{"formula": "FeLiI4", "sg": "P2/m", "case": "opposite spins on successive (001) layers", "xc": "r2SCAN+rVV10", "density [g/cm³]": 4.935, "mean distance to the nearest neighbour [Å]": 2.784}
{"formula": "MoW2ReSe8", "sg": "Imm2", "xc": "r2SCAN+D3(BJ)", "density [g/cm³]": 8.659, "mean distance to the nearest neighbour [Å]": 2.516, "lattice constant a [Å]": 3.283, "lattice constant b [Å]": 26.12, "lattice constant c [Å]": 5.731, "mean distance from the Re site to its 6 nearest neighbours [Å]": 2.513}
{"formula": "Co10MoNb", "sg": "R-3", "xc": "PBEsol", "density [g/cm³]": 9.686, "mean distance to the nearest neighbour [Å]": 2.442, "lattice constant a [Å]": 4.354, "lattice constant c [Å]": 24.38, "mean distance from the Nb site to its 12 nearest neighbours [Å]": 2.526}
{"formula": "ordered RuIn0.2Al0.8", "sg": "P4/mmm", "xc": "PBEsol", "density [g/cm³]": 8.749, "mean distance to the nearest neighbour [Å]": 2.601, "lattice constant a [Å]": 3.011, "lattice constant c [Å]": 15.24, "mean distance from the Ru site to its first shell of neighbours [Å]": 2.695}
{"formula": "K2CdGeSe3S", "sg": "P2", "xc": "HSE06", "density [g/cm³]": 3.999, "mean distance to the nearest neighbour [Å]": 2.624, "lattice constant a [Å]": 6.808, "lattice constant b [Å]": 8.060, "lattice constant c [Å]": 8.055, "β of the conventional cell [°]": 90.13}
{"formula": "ordered In0.8Al0.1Ga0.1P0.6As0.4", "sg": "C2", "xc": "r²SCAN", "density [g/cm³]": 4.861, "mean distance to the nearest neighbour [Å]": 2.534, "lattice constant a [Å]": 5.889, "lattice constant b [Å]": 29.57, "lattice constant c [Å]": 5.889, "β of the conventional cell [°]": 90.15}
{"formula": "CuThNO", "sg": "P4/nmm", "xc": "r²SCAN", "density [g/cm³]": 10.45, "mean distance to the nearest neighbour [Å]": 2.301, "lattice constant a [Å]": 3.626, "lattice constant c [Å]": 7.868, "mean distance from the N site to its 4 nearest neighbours [Å]": 2.266}
{"formula": "pyrite-type GeN2", "case": "biaxially strained by +1% in the (001) plane", "xc": "r²SCAN", "density [g/cm³]": 6.410, "mean distance to the nearest neighbour [Å]": 1.641, "shortest distance from N to its first shell of neighbours [Å]": 1.459, "longest distance from N to its first shell of neighbours [Å]": 1.459, "strain normal to the (001) plane [%]": -0.465}
{"formula": "Ga2Te2ClBr", "sg": "P1", "case": "P1 order", "xc": "r2SCAN+D3(BJ)", "density [g/cm³]": 4.400, "mean distance to the nearest neighbour [Å]": 2.369, "lattice constant a [Å]": 9.673, "lattice constant b [Å]": 9.718, "lattice constant c [Å]": 10.29}
{"formula": "Mo2NbTiO6", "sg": "R3", "xc": "r²SCAN", "density [g/cm³]": 6.409, "mean distance to the nearest neighbour [Å]": 2.028, "lattice constant a [Å]": 5.000, "lattice constant c [Å]": 15.39, "mean distance from the Nb site to its 6 nearest neighbours [Å]": 2.155}
{"formula": "Pb3Sn3C4Ge2", "sg": "P3m1", "case": "1 GPa", "xc": "r²SCAN", "density [g/cm³]": 7.623, "mean distance to the nearest neighbour [Å]": 2.295, "mean distance from the Pb site to its first shell of neighbours [Å]": 2.269}
{"formula": "SiSn", "sg": "P63mc", "xc": "r²SCAN", "density [g/cm³]": 4.484, "mean distance to the nearest neighbour [Å]": 2.600, "lattice constant a [Å]": 4.238, "lattice constant c [Å]": 6.990, "shortest distance from Sn to another atom [Å]": 2.600}